DFT results

PBE+D3(BJ) gives hexagonal ReMo2WS8 (P-6m2) (+2.4% equibiaxial strain in (0001)) a lattice constant a of 3.222 angstrom, a c-axis length of 23.78 angstrom, a D_calc of 6.357 g/cm^3, a mean distance to the closest neighbouring atom of 2.410 angstrom, a shortest Mo–X distance (X in the first shell) of 2.416 angstrom and a longest Mo–neighbour distance in the first coordination sphere of 2.416 angstrom.

TPSS predicts that hexagonal ordered Sn0.5Ge0.5 (P6_3/mmc) (remark: doubtful: it relaxed to a cell whose proportions differ from the given one's by over 8%) has a near-Fermi-level density of states (DOS, window half-width ≈ 0.2 eV) of 0.516 states/eV per atom, a ⟨vF⟩ of 10.73 10⁵ m/s and a relative total energy (P2/c phase taken as zero) of 52.41 meV per atom.

DFT-PBE gives monoclinic ordered Sn0.5Si0.5O2 (P2) an enthalpy of formation of -2.04 eV per atom.

GW (G0W0 from PBE) predicts that tetragonal AlGaScN3 (I4mm) (-3% equibiaxial strain in (001)) has a calculated direct band gap of 1.757 eV.

SCAN gives LiZnN (P-43m) an effective mass of electrons of 0.18 m_e.

MACE-MPA-0 (machine-learned potential) gives trigonal NiAu2ScO4 (P-3m1) (remark: not the ground state) an elastic stiffness coefficient c44 of 33.63 GPa, a νH of 0.328, an aggregate compressional wave velocity VP of 4.441 km/s, a polycrystalline transverse sound velocity of 2.245 km/s and a Debye temperature ΘD from the average sound velocity of 317.1 K.

DFT-PBEsol predicts that Be (P63/mmc) (+0.8% biaxial strain in the (0001) plane) has a near-Fermi-level density of states (DOS, window half-width ≈ 0.2 eV) of 0.068 states/eV per atom, an E_strained − E_unstrained of 0.646 meV per atom and an average in-plane stress (tensile positive) of 2.668 GPa.

TPSS predicts that monoclinic B6N5P (Cm) has a near-Fermi-level density of states (DOS, window half-width ≈ 0.4 eV) of 0.105 states/eV per atom.

DFT-PBEsol predicts that monoclinic tungsten trioxide (P2_1/c) (+1% equibiaxial strain in (001)) (remark: doubtful) has an effective mass of electrons of 0.36 m_e. Experiment gives unstrained WO3 (P21/c) an electron mass of 0.9 m_e (298 K, approximate value).

PBE+D4 gives tetragonal LiKSe (P4/nmm) (uniaxially strained by -0.8% along [100]) a static εr of 8.2.

WC gives spinel iron orthotitanate (Fd-3m) a near-Fermi-level density of states (DOS, window half-width ≈ 0.4 eV) of 0.469 states/eV per atom, a spin polarisation near the Fermi level of -99.88 % and a maximum spin magnetic moment on a single atom of 3.533 μB. Measurements on Fe2TiO4 (phase not stated) find an ordered moment of 4.2 μB (for Fe, 4.2 K).

r2SCAN+rVV10 gives CdMnS2 (P3m1) (on the lattice of CdMnSe2) a magnetic moment of 1.25 μB/atom.